Calculated properties

According to RPBE ΔSCF on r2SCAN+rVV10 geometries, a surface Rh atom (bonded to H and 9 Rh, and to C of the adsorbate; 0.1 Å above the adsorbate-free surface's top heavy atom; one of 2 alike) beside intact adsorbed Ru(EtCp)2 on bare Rh(111) surface (1.01 nm⁻² coverage) (remark: its lab check passed, but had no case like this; partly dissociated, with a bond stretched by over 18%) has a Rh 3d5/2 binding energy (referenced to the Fermi level, calibrated to one measured line) of 306.92 eV and an EB(Rh 3d5/2) − EB(substrate Rh 3d5/2) of -0.30 eV.